K<sub>3</sub>CaCr<sub>2</sub>Cl<sub>9</sub> [#164] was studied in r2SCAN+U+rVV10, where its PDOS(E<sub>F</sub>) of calcium 3d orbitals per eV per atom of Ca equals 0.011, its PDOS(E<sub>F</sub>) of chromium 3d orbitals per eV per atom of Cr equals 0.30 and its PDOS(E<sub>F</sub>) of chlorine 3p orbitals per eV per atom of Cl equals 0.017.

Within r2SCAN+U, Ba<sub>3</sub>Fe<sub>2</sub>HfO<sub>9</sub> [#164] is found to have a PDOS(E<sub>F</sub>) of barium 5d orbitals per eV per atom of Ba of 0.002, a PDOS(E<sub>F</sub>) of iron 3d orbitals per eV per atom of Fe of 0.070, a PDOS(E<sub>F</sub>) of hafnium 5d orbitals per eV per atom of Hf of 0.012 and a PDOS(E<sub>F</sub>) of oxygen 2p orbitals per eV per atom of O of 0.13.

Within r2SCAN, ScRh<sub>2</sub>Ga [#123] is found to have a PDOS(E<sub>F</sub>) of scandium 3d orbitals per eV per atom of Sc of 0.078, a PDOS(E<sub>F</sub>) of rhodium 4d orbitals per eV per atom of Rh of 0.12, a PDOS(E<sub>F</sub>) of gallium 4s orbitals per eV per atom of Ga of 0.041 and a PDOS(E<sub>F</sub>) of gallium 4p orbitals per eV per atom of Ga of 0.13.

Within r2SCAN, Ca5Mg [P4/mmm] is found to have a PDOS(E<sub>F</sub>) of calcium 3d orbitals per eV per atom of Ca of 0.84.

SrAu<sub>2</sub>ZnGa<sub>2</sub> [#164] was studied in r2SCAN, where its PDOS(E<sub>F</sub>) of strontium 4d orbitals per eV per atom of Sr equals 0.45, its PDOS(E<sub>F</sub>) of gold 5d orbitals per eV per atom of Au equals 0.078, its PDOS(E<sub>F</sub>) of zinc 3d orbitals per eV per atom of Zn equals 0.008, its PDOS(E<sub>F</sub>) of gallium 4s orbitals per eV per atom of Ga equals 0.041 and its PDOS(E<sub>F</sub>) of gallium 4p orbitals per eV per atom of Ga equals 0.43.

Rb<sub>4</sub>NaCd<sub>3</sub>F<sub>12</sub> [#229] was studied in r2SCAN, where its PDOS(E<sub>F</sub>) of cadmium 4d orbitals per eV per atom of Cd equals 0.46 and its PDOS(E<sub>F</sub>) of fluorine 2p orbitals per eV per atom of F equals 0.40.

Within r2SCAN, LaNiCu<sub>11</sub> [#12] is found to have a PDOS(E<sub>F</sub>) of lanthanum 5d orbitals per eV per atom of La of 0.70, a PDOS(E<sub>F</sub>) of lanthanum 4f orbitals per eV per atom of La of 0.074, a PDOS(E<sub>F</sub>) of nickel 3d orbitals per eV per atom of Ni of 0.60 and a PDOS(E<sub>F</sub>) of copper 3d orbitals per eV per atom of Cu of 0.092.

Within r2SCAN, Mg<sub>5</sub>Rh<sub>4</sub>Ir [#123] is found to have a PDOS(E<sub>F</sub>) of rhodium 4d orbitals per eV per atom of Rh of 0.65 and a PDOS(E<sub>F</sub>) of iridium 5d orbitals per eV per atom of Ir of 0.97.